Calculated properties

Q: What does DFT (r2SCAN) give for Zn2Fe5V3 (No. 123)?
A: The density is 7.34 g cm⁻³, the formation energy with respect to competing phases is 24 meV atom⁻¹, the cohesion energy is 4.12 eV atom⁻¹ and the density of states at the Fermi level is 0.40 per eV per atom.

Q: What does r²SCAN+rVV10 give for ZnRuSc2 (No. 123)?
A: The density is 6.16 g cm⁻³, the cohesion energy is 4.76 eV atom⁻¹ and the density of states at the Fermi level is 0.567 per eV per atom.

Q: What does DFT (r2SCAN) give for Bi3Pd2YSr (No. 63)?
A: The density is 8.58 g cm⁻³, the formation energy with respect to competing phases is 176 meV atom⁻¹, the cohesion energy is 3.65 eV atom⁻¹ and the density of states at the Fermi level is 0.60 per eV per atom.

Task: estimate the DFT (r2SCAN) result for Mo2WN (No. 166).
Answer: density 12.30 g cm⁻³, formation energy with respect to competing phases 303 meV atom⁻¹, cohesion energy 5.98 eV atom⁻¹ and density of states at the Fermi level 0.77 per eV per atom

Q: What does DFT (r2SCAN) give for Cs2NiAs2 (Cmcm)?
A: The density is 4.87 g cm⁻³, the formation energy with respect to competing phases is -34 meV atom⁻¹ and the cohesion energy is 2.89 eV atom⁻¹.

Q: What does DFT (r2SCAN) give for ZrGa2O3 (No. 14)?
A: The density is 5.57 g cm⁻³, the formation energy with respect to competing phases is 49 meV atom⁻¹, the cohesion energy is 5.73 eV atom⁻¹ and the density of states at the Fermi level is 0.05 per eV per atom.

Q: What does DFT (r2SCAN) give for Mo2BaO6 (No. 64)?
A: The density is 5.62 g cm⁻³, the formation energy with respect to competing phases is 69 meV atom⁻¹, the cohesion energy is 5.85 eV atom⁻¹ and the density of states at the Fermi level is 0.33 per eV per atom.

Q: What does DFT (r2SCAN) give for HfZn4N4 (No. 63)?
A: The density is 7.45 g cm⁻³, the formation energy with respect to competing phases is 70 meV atom⁻¹ and the cohesion energy is 3.96 eV atom⁻¹.

Q: What does r²SCAN+rVV10 give for ScAg2SbO5 (No. 44)?
A: The density is 6.43 g cm⁻³, the formation energy with respect to competing phases is 90 meV atom⁻¹, the cohesion energy is 4.78 eV atom⁻¹ and the density of states at the Fermi level is 0.03 per eV per atom.

Q: What does r²SCAN+rVV10 give for NiZnLa2S5 (No. 46)?
A: The density is 4.78 g cm⁻³, the formation energy with respect to competing phases is 75 meV atom⁻¹ and the cohesion energy is 5.05 eV atom⁻¹.

Task: estimate the DFT (r2SCAN) result for ZrZnCa2S5 (No. 62) (spin-restricted).
Answer: density 3.44 g cm⁻³ and cohesion energy 4.76 eV atom⁻¹

Q: What does r²SCAN+U+rVV10 give for AuCrF7 (P21)?
A: The density is 5.57 g cm⁻³ and the formation energy with respect to competing phases is 27 meV atom⁻¹.